DFT results

compound	symmetry	theory	net magnetic moment [μB/atom]
CeFe8Si4	I4/mmm	r²SCAN	1.4
LaYCu2Te4	C2/m	PBEsol	0.0